{"formula": "MnCo3B2", "sg": "Fmm2", "case": "(110) surface, 3.6 Å film", "xc": "HSE06 hybrid DFT", "net spin moment [μB per atom]": 1.58}
{"formula": "tetragonal Zn2SnS4", "sg": "P-42m", "xc": "HSE06 hybrid DFT", "E_f [eV atom⁻¹]": -0.68}
{"formula": "monoclinic Cs2GeSe3", "sg": "C2/m", "case": "neutral germanium-site vacancy (VGe), 36-site supercell", "xc": "DFT (PBEsol)", "computed largest gap near E_F [eV]": 1.305, "computed HOMO-LUMO energy gap ΔE_HL [eV]": 1.305}
{"formula": "monoclinic RhSbSe4", "sg": "C2/m", "xc": "rVV10", "lowest q = 0 optical phonon frequency ν_opt (minus sign if imaginary) [cm⁻¹]": 84.19}
{"formula": "Pd4Te5S3", "sg": "P3m1", "case": "neutral Pd vacancy (site 4 of 4), 36-atom cell", "xc": "rVV10", "D(E) averaged from about 0.4 eV below to about 0.4 eV above E_F [states/eV per atom]": 0.520}
{"formula": "monoclinic Y8IrZn2(110)", "sg": "C2/m", "case": "film 9.6 angstroms in thickness", "xc": "HSE06 hybrid DFT", "D(E) averaged from about 0.2 eV below to about 0.2 eV above E_F [states/eV per atom]": 0.818}
{"formula": "L21 Ni2CuSb(110)", "case": "film 6.3 angstroms in thickness", "xc": "r2SCAN meta-GGA", "average nearest-neighbour interatomic distance [Å]": 2.477, "z_max − z_min of the slab's atomic positions [Å]": 4.610, "closest atom–atom distance [Å]": 2.414}
{"formula": "tetragonal AgAlO2", "sg": "I-42d", "xc": "DFT (PBEsol)", "modulus of rigidity (Hill average) [GPa]": 15.64, "isotropic Young's modulus in the Voigt–Reuss–Hill (VRH) scheme [GPa]": 45.08, "elastic tensor component C11 [GPa]": 154.7, "elastic tensor component C12 [GPa]": 128.5, "elastic tensor component C13 [GPa]": 111.2, "elastic tensor component C33 [GPa]": 141.6}
{"formula": "orthorhombic SrTa2O6", "sg": "Pnma", "xc": "B3PW91", "computed largest gap near E_F [eV]": 5.082, "computed HOMO-LUMO energy gap ΔE_HL [eV]": 5.082, "experimental value": "band gap = 4.4 eV (orthorhombic)"}
{"formula": "Sr2PdAg", "sg": "Fm-3m", "case": "(110) surface, 13.2 Å film", "xc": "HSE06 hybrid DFT", "remark": "doubtful: it includes the strain energy of another functional's geometry", "surface energy σ [J m-2]": 0.50}
{"formula": "rock-salt MgSe", "sg": "Fm-3m", "case": "C substituting for Se, 1 in 27", "xc": "r2SCAN meta-GGA", "remark": "doubtful", "maximum spin magnetic moment on a single atom [Bohr magnetons]": 1.220}
{"formula": "tetragonal Hf2NbAg(110)", "sg": "P4/mmm", "case": "film 9.5 angstroms in thickness", "xc": "HSE06 hybrid DFT", "D(E) averaged from about 0.2 eV below to about 0.2 eV above E_F [states/eV per atom]": 0.767}